DFT results

HSE06 gives the neutral Pd_In defect in Zr₃Pd₂In [P4/mmm] (24-atom supercell, elemental reference states) (remark: doubtful: it includes the strain energy of another functional's geometry) a formation energy E_f of 0.2 eV.

MACE-MPA-0 (machine-learned potential) gives a neutral C vacancy (next to 3 Cr and 3 V) in Ti2V2CrC5 [R3m] (40-atom cell, from the pure elements) a formation energy E_f of -1.0 eV.

MACE-MPA-0 (machine-learned potential) gives the neutral Va_Pt defect in BaMg₂PtSi [I4mm] (25-atom supercell, elemental reference states) a formation energy E_f of 2.4 eV.

HSE06 predicts that the neutral Va_S defect (next to 3 Mg and 3 Y) in MgY₂S₃ [P3̄m1] (24-atom supercell, elemental reference states) (remark: doubtful: it includes the strain energy of another functional's geometry) has a formation energy E_f of 4.4 eV.

PBEsol predicts that the neutral Ni_Nb defect (site 2 of 2) in Nb₃Ni₅Sb₅ [C2] (26-atom supercell, elemental reference states) (remark: doubtful) has a formation energy E_f of 2.3 eV.

r2SCAN gives a neutral Sn-on-Mg antisite in Mg2RuSn [P63/mmc] (32-atom cell, from the pure elements) a formation energy E_f of -0.2 eV.

r²SCAN+rVV10 predicts that the neutral Va_Cu defect in BaCaCuAl [R3m] (28-atom supercell, elemental reference states) has a formation energy E_f of 0.9 eV.

PBEsol gives a neutral Se vacancy (site 1 of 7) in Pb6Sn2Se7Te [Pm] (32-atom cell, from the pure elements) a formation energy E_f of 2.2 eV.

r²SCAN+rVV10 gives a neutral N interstitial in ScHf4In5 [P4/mmm] (40-atom cell, from the pure elements) (remark: doubtful: it includes the strain energy of another functional's geometry) a formation energy E_f of -1.3 eV.

optB86b-vdW predicts that the neutral Al_P defect in ordered In₀.₅Al₀.₅P₀.₂₅As₀.₇₅ [Amm2] (32-atom supercell, elemental reference states) (remark: doubtful: it includes the strain energy of another functional's geometry) has a formation energy E_f of 2.8 eV.

PBEsol gives the neutral La_Pd defect (site 1 of 3) in La₂Pd₄Zn₃In [P4̄m2] (30-atom supercell, elemental reference states) a formation energy E_f of 1.9 eV.

r²SCAN+D3(BJ) gives the neutral Pd_Cu defect (next to 2 Cu and 10 Pd) in Pd₁₃Cu₃ [Amm2] (in the palladium-rich limit, using a cell of 32 atoms) a formation energy E_f of 0.0 eV.

HSE06 predicts that the neutral Va_Al defect in NbAuAl [I4mm] (27-atom supercell, elemental reference states) (remark: doubtful: it includes the strain energy of another functional's geometry) has a formation energy E_f of 1.9 eV.

r2SCAN predicts that the neutral Cr_Si defect in CrSi₂ (chromium disilicide) [Fddd] (in the silicon-rich limit, using a cell of 36 atoms) (remark: doubtful) has a formation energy E_f of 1.9 eV.

PBEsol gives the neutral Bᵢ defect in WPdNi₂Ge₂ [P4mm] (24-atom supercell, elemental reference states) a formation energy E_f of 0.8 eV.

LDA gives a neutral Ge-on-Sn antisite (site 1 of 6) in Sn3Ge3Si [P1] (42-atom cell, from the pure elements) (remark: doubtful: it includes the strain energy of another functional's geometry) a formation energy E_f of 0.1 eV.

BEEF-vdW gives a neutral Au vacancy in TiAuZnGa [Pmmm] (32-atom cell, from the pure elements) (remark: doubtful: it includes the strain energy of another functional's geometry) a formation energy E_f of 1.4 eV.

MS-PBEl gives the neutral Va_Al defect in AgCuAl₆ [Fm3̄m] (32-atom supercell, elemental reference states) (remark: doubtful: it includes the strain energy of another functional's geometry) a formation energy E_f of 0.4 eV.

r2SCAN gives the neutral Rh_Nb defect in NbRh₂Pt [P4/mmm] (32-atom supercell, elemental reference states) a formation energy E_f of 3.0 eV.

r2SCAN predicts that the neutral Va_Al defect (next to 3 Al, 12 Co and 1 Nb) in ordered Ta₀.₅Nb₀.₅Co₄Al [P3m1] (36-atom supercell, elemental reference states) has a formation energy E_f of 2.7 eV.

PBEsol predicts that the neutral B_Pt defect (12-fold site) in CaPt₃B [Pm] (30-atom supercell, elemental reference states) has a formation energy E_f of 2.3 eV.

vdW-DF-C09 predicts that the neutral Ag_Pt defect in LaPt₂Ag₃ [P6/mmm] (36-atom supercell, elemental reference states) (remark: doubtful: it includes the strain energy of another functional's geometry) has a formation energy E_f of 0.4 eV.

r2SCAN predicts that a neutral Ga-on-Sb antisite (site 3 of 3) in Ga5AlP3Sb3 [Pmm2] (24-atom cell, from the pure elements) has a formation energy E_f of 1.1 eV.

LDA predicts that a neutral Ir-on-Ta antisite in Ta2Ir2Au [P4/mbm] (30-atom cell, from the pure elements) (remark: doubtful: it includes the strain energy of another functional's geometry) has a formation energy E_f of 1.3 eV.

PET-OMAD-S (machine-learned potential) gives the neutral Cuᵢ defect in B₆P₅Sb [Cm] (48-atom supercell, elemental reference states) a formation energy E_f of 3.3 eV.

TM gives the neutral Va_As defect in Ba₂HgAsBi [Cc] (30-atom supercell, elemental reference states) (remark: doubtful: it includes the strain energy of another functional's geometry) a formation energy E_f of 1.6 eV.

r2SCAN predicts that the neutral Va_P defect (site 1 of 4) in ordered NbAs₀.₃₇₅P₀.₆₂₅ [Amm2] (32-atom supercell, elemental reference states) has a formation energy E_f of 4.4 eV.

PBEsol predicts that the neutral Au_Cs defect in ordered Cs₀.₅K₁.₅AuSb [Pm] (32-atom supercell, elemental reference states) has a formation energy E_f of 1.0 eV.

MACE-MPA-0 (machine-learned potential) gives the neutral Va_V defect (next to 4 Al, 2 Co and 8 V) in V₂CoAl [I4/mmm] (32-atom supercell, elemental reference states) a formation energy E_f of 2.1 eV.

LDA gives a neutral Hf vacancy (14-fold site) in Hf2Pd2Cu2InGa [P-4m2] (32-atom cell, from the pure elements) (remark: doubtful: it includes the strain energy of another functional's geometry) a formation energy E_f of 2.6 eV.

PBEsol predicts that the neutral Y_Pt defect (next to 4 Mg and 8 Pt) in MgYPt₆ [P4/mmm] (32-atom supercell, elemental reference states) has a formation energy E_f of -1.2 eV.

PBEsol predicts that the neutral Zr_Si defect (next to 6 Sc and 3 Zr) in ScZrSi [P6̄2m] (27-atom supercell, elemental reference states) has a formation energy E_f of 3.3 eV.